First-principles data

MgScGaO4 (R3m) | optB86b-vdW | electron effective mass m*: 0.43 m0